DFT-HSE06 run on Na3CrSiCO7 (space group P21/m) finished: largest on-site spin moment = 2.373 Bohr magnetons
DFT-PBEsol run on (11-20)-oriented AuCoO2 surface (space group R-3m), film 4.3 angstroms in thickness finished: largest on-site spin moment = 1.867 Bohr magnetons
DFT (LDA) run on MgNi2O4 (space group I41/amd) finished: largest on-site spin moment = 0.723 Bohr magnetons
r2SCAN+D3(BJ) run on WMo3S8 (space group P-6m2), neutral Mo vacancy (site 2 of 2), 48-atom cell finished: largest on-site spin moment = 0.275 Bohr magnetons
MS-PBEl run on cobalt(II) pyrophosphate (space group P21/c) (remark: not the ground state) finished: largest on-site spin moment = 2.734 Bohr magnetons
r2SCAN+rVV10 run on MnGeCl4 (space group C2/m), sheet, 1-layer finished: largest on-site spin moment = 4.566 Bohr magnetons
r2SCAN+rVV10 run on (11-20)-oriented Tl2MnSnCl6 surface (space group R-3), film 7.4 angstroms in thickness (remark: not the ground state; doubtful: the result may have an error that comes from the set-up or the analysis) finished: largest on-site spin moment = 4.402 Bohr magnetons
DFT-HSE06 run on (110)-oriented Cs2NaTiF6 surface (space group Fm-3m), film 6.2 angstroms in thickness finished: largest on-site spin moment = 0.761 Bohr magnetons